formula	symmetry	case	theory	remark	result
Y2TaReB8(011) surface	Pmc21	-	DFT-r2SCAN	may be polar	E_surf 2.73 J/m2
Bi2Sn3Te6	C2/m	-	r2SCAN+rVV10	-	atomic volume 33.9 Å3/atom
Zr2Si3	I-4m2	-	DFT-r2SCAN	-	shear modulus μ 102 GPa; Young's modulus E 244 GPa
TmCuZnS3	R3m	temperature: 300	Boltzmann equation in r2SCAN+rVV10	-	average lattice thermal conductivity at 300 K (r2SCAN+rVV10) 7.5 W/(m K); lattice contribution to the thermal conductivity along the least conducting axis at 300 K, calculated by solving the BTE with the r²SCAN functional 5.65 W/(m K); max/min LTC anisotropy at 300 K (DFT-r2SCAN + BTE) 1.50; mean relative spectral width of the phonon modes at 300 K from Boltzmann transport theory at the r²SCAN level 2.03 %; off-diagonal share of the lattice thermal conductivity at 300 K from r2SCAN Boltzmann transport 1.20 %